A freestanding NW (wire axis ∥ [100], D = 0.46 nm) of Al3Ti (I4/mmm) (D022 structure, 4 atoms per repeat, as Al3Ti) was studied in RPBE on rescaled r²SCAN geometries (remark: not checked against measurements), where its excess energy over the bulk crystal (0 K) equals 1.583 eV/atom and its excess energy per nominal surface area (0 K) equals 1.80 J/m².

the sublimation Zn2(C6H14NO)2(Et)2(s) → Zn2(C6H14NO)2(Et)2(g) (C6H14NO has SMILES CC([O-])CCN(C)C) (P-1 phase, molecular solid, 2 formula units in each primitive cell) was studied in PBE0-D4//rev-vdW-DF2 (remark: the same calculation in rev-vdW-DF2 missed its lab check on differences between like compounds; the volume may be wrong, to judge by measurements), where its static sublimation energy (no vibrations) equals 115.2 kJ/mol, its sublimation enthalpy at 298 K equals 111.4 kJ/mol and its D4 dispersion part of the static sublimation energy equals 128.1 kJ/mol.

Within rev-vdW-DF2//r²SCAN+rVV10, the reaction [C8H17S]* + Mo(CO)6 → [C8H17S]Mo(CO)5* + CO at a full inhibitor layer of 1-octanethiol (bound by OctSH → C8H17S* + ½ H2; 5.9 per nm²) on bare Mo(110) (1.54 nm² cell) (remark: not checked against measurements; a higher saddle may lie on the way; from a constrained structure, not a true saddle; the top may be a constrained point on the way into the layer) is found to have a transition-state energy (relative to the separated reactants) of 3.25 eV.

Within r²SCAN+rVV10, the CF4 adsorption complex on OH-covered amorphous HfO2, with 6.7 OH groups/nm² (molecular adsorbate, areal density 0.84 nm⁻²) (remark: not checked against measurements; one small patch, and a learned potential made the glass) is found to have an adsorption energy (negative if bound) of -0.39 eV.

A Zn atom (bonded to 4 O; 3.67 Å from the defect) at interstitial H (charge -1; as a hydroxyl; nearest metals In at 2.6 Å, In at 2.7 Å, In at 3.0 Å, In at 3.0 Å and In at 3.1 Å) in amorphous In-Ga-Zn-O (In:Ga:Zn = 3:1:2) was studied in r2SCAN meta-GGA (remark: not checked against measurements; a learned potential made the glass; the structure isn't a minimum in HSE06; it may ionize in a larger cell; metals trap two of the electrons, and in HSE06 such forms are almost never as stable as charge +1; includes a lasting rearrangement of the glass; without the cell's charged background, about 0.2 eV higher per unit of positive charge; with the core hole its sign may differ), where its initial-state Zn 1s binding-energy shift (relative to its element's mean in the defect-free film) equals -0.08 eV and its initial-state Zn 1s binding-energy shift (relative to the same atom without the defect) equals -0.10 eV.

Within r²SCAN+rVV10, the 180° domain wall on the (11-20) plane in wurtzite GaN (armchair-type inversion domain boundary, (0001) biaxial strain -4%) (remark: not checked against measurements; small changes of the gap are unreliable) is found to have a calculated band gap (of a single domain, on the supercell's k-mesh) of 2.43 eV, a calculated band gap (with the walls, on the supercell's k-mesh) of 2.55 eV, a valence band edge relative to a single domain's of -0.03 eV and a conduction band edge relative to a single domain's of 0.10 eV.

an isolated pair of neutral Rh and Cs atoms (lowest electronic state found) was studied in scalar-relativistic r²SCAN, where its energy of the next electron configuration found above the lowest (0.5 Å apart) equals 0.86 eV, its energy of the next electron configuration found above the lowest (0.6 Å apart) equals 0.33 eV, its energy of the next electron configuration found above the lowest (0.7 Å apart) equals 0.38 eV, its energy of the next electron configuration found above the lowest (0.8 Å apart) equals 0.29 eV, its energy of the next electron configuration found above the lowest (0.9 Å apart) equals 0.23 eV and its energy of the next electron configuration found above the lowest (2.2 Å apart) equals 0.60 eV.

polar orthorhombic (Pca21) ZrO2 with La on 6.25% of the cation sites, Gd on 6.25% of the cation sites and compensating vacancies on 3.12% of the O sites (stress-free, one quasi-random Zr28La2Gd2O62 cell, single domain, axis 1 the long one and 3 along the polarization as counted from fluorite) was studied in r2SCAN meta-GGA (remark: not checked against measurements; the polar phase is strongly distorted), where its elastic constant C11 equals 310 GPa, its elastic constant C22 equals 369 GPa, its elastic constant C33 equals 368 GPa, its elastic constant C23 equals 132 GPa, its elastic constant C13 equals 102 GPa and its elastic constant C12 equals 131 GPa.

interstitial H near the interface of SiO2 on the polar faces of 4H-SiC (model 3) (5.0 Å into the 4H-SiC from interface 1, the Si face, (0001), of 4H-SiC against SiO2, bonded to 1 C + 1 Si at charge +1, bonded to 4 Si at charge -1, Fermi level at the VBM of 4H-SiC, against H2 molecules) was studied in r2SCAN meta-GGA (remark: one site in one model; its depth differs with its charge; not checked against measurements), where its formation energy (charge -1) equals 3.78 eV.

An In atom (bonded to 6 O; 3.90 Å from the defect) at interstitial H (charge +1; as a hydroxyl; nearest metals Zn at 2.4 Å, In at 2.7 Å, Ga at 2.8 Å, In at 2.8 Å and Zn at 3.0 Å) in amorphous In-Ga-Zn-O (In:Ga:Zn = 5:1:3) was studied in HSE06 on r²SCAN geometries (remark: such values missed their lab check, which had only other elements; a learned potential made the glass), where its quadrupole coupling C_Q of ¹¹⁵In equals -141 MHz.

A surface Cu atom (bonded to 9 Cu, and to Sn of the adsorbate; 0.1 Å below the adsorbate-free surface's top heavy atom) beside reacted SnI4 (split into I2Sn (on Cu) and 2 × I (on Cu)) on bare Cu(111) (coverage 1.14 per nm²) was studied in r²SCAN on r²SCAN+rVV10 geometries (remark: other products may be lower), where its Bader charge of Cu (ground state) equals -0.13 e and its Bader charge of Cu (with the core hole, counting its charge) equals 0.36 e.

Within RPBE at r²SCAN's lattice, Hf on Si's site next to interstitial O in alpha-quartz SiO2 (P3221) (charge -2, C1 symmetry, atom: the defect's O, with 1 Si and 1 Hf as neighbours) is found to have a single-atom (Einstein) wavenumber (stiffest axis, with all other atoms held) of 767 cm-1.